Formula  Case  Functional  Remark  Lower limit of log10 of the uptake rate on Cu(111) over that on ZrO2 (150 °C)  Lower limit of log10 of the uptake rate on Cu(111) over that on ZrO2 (250 °C)  Lower limit of log10 of the uptake rate on Cu(111) over that on ZrO2 (350 °C)  Upper limit of log10 of the uptake rate on Cu(111) over that on ZrO2 (150 °C)  Upper limit of log10 of the uptake rate on Cu(111) over that on ZrO2 (250 °C)  Upper limit of log10 of the uptake rate on Cu(111) over that on ZrO2 (350 °C)
bare Cu(111) surface against a hydroxylated ZrO2(-111) surface of the monoclinic phase, with 4.5 bridging OH per nm²  initial uptake of HfCl4 after the inhibitor ethanol (100 Pa; a full layer wherever it stays), precursor partial pressure 10 Pa  transition-state theory on optB88-vdW//r²SCAN+rVV10 (no better than guessing on published processes)  r2SCAN+rVV10 missed its lab check on sticking probabilities; first steps on ideal surfaces, not a film's selectivity; the limits are for a further step that takes 1 s or no time; this approach missed its lab check on selectivity; uptake on ZrO2 is rough  -7.8  -8.7  -9.2  0.3  0.9  1.3